crystal & space group & system & method & theoretical bandgap [eV] & expt. \\
\hline
ordered InP0.875As0.125 & No. 42 & (001)-plane biaxial strain: -1% & GGA-PBEsol & 0.44 & - \\
KNbO3 & P4mm & - & GW (G0W0 from PBE) & 2.67 & - \\
wurtzite InSb & No. 186 & (11-20)-plane biaxial strain: +1% & GGA-PBE & 0.00 & unstrained InSb (zincblende, F-43m): band gap = 0.17 eV (300 K) \\
La2ReO5 & I4/m & -1% uniaxial strain along [110] & vdW-DF-cx & 0.99 & - \\
ordered ScIn0.5Ga0.5O3 & No. 164 & - & HSE & 3.56 & - \\
Bi2Sb4Te9 & - & 2D form & HSE06@PBE & 1.10 & - \\
Cu2TlSe2 & No. 139 & - & TPSS & 0.00 & - \\
NaMg14Nb & No. 187 & (11-20) in-plane biaxial strain of +3%, no out-of-plane cell relaxation & GGA-PBEsol & 0.00 & - \\